Q: What does HSE06-D3(BJ)//r2SCAN+rVV10 give for the reaction O-H* + Ru(tmm)(CO)3 → O-Ru(CO)3(tmm·H)* (Ru(tmm)(CO)3 = tricarbonyl(trimethylenemethane)ruthenium) at a full inhibitor layer of butanoic acid (bound by nPrCOOH + OH* → C4H7O2* + H2O; 3.4 per nm²), less one molecule per cell, on amorphous SiO2 surface with an OH density of 4.1 nm⁻² (1.45 nm² cell) (remark: not checked against measurements; an unconfirmed saddle; one patch of a glass that a learned potential made; the slab has a lower form)?
A: The energy of the transition state with respect to the separated reactants is 0.42 eV, the activation energy from the adsorbed state is 1.04 eV and the ΔE_TS = E_TS(with inhibitor) − E_TS(without inhibitor), best site on each surface is 0.30 eV.